Simulation summary

Task: estimate the r2SCAN meta-GGA result for the (100) Ca2Th2Ge3 surface in I2_13 (alternate slab termination).
Answer: surface formation energy 1.1 J/m^2

Task: estimate the r2SCAN meta-GGA result for the (312) PdSe surface in P4_2/m.
Answer: surface formation energy 0.8 J/m^2

Task: estimate the r2SCAN+rVV10 result for the (0001) Ra(NO3)2 surface in R-3m.
Answer: surface formation energy 0.1 J/m^2

Task: estimate the r2SCAN+rVV10 result for the (114) surface of Mg4Te3Se in I-42m.
Answer: surface formation energy 0.7 J/m^2

Q: What does r2SCAN meta-GGA give for the (102) TlPO3 surface in P-42_1c (remark: perhaps lowered by a distortion)?
A: The surface formation energy is 0.2 J/m^2.

Q: What does r2SCAN+rVV10 give for the (001) Rb2Cu2ZrTe4 surface in C222?
A: The surface formation energy is 0.4 J/m^2.

Q: What does r2SCAN meta-GGA give for the (10-11) surface of Ce2Os3Si in R-3m?
A: The surface formation energy is 1.7 J/m^2.

Q: What does r2SCAN+rVV10 give for the (001) Nb3SeS3 surface in P2_1/m?
A: The surface formation energy is 0.9 J/m^2.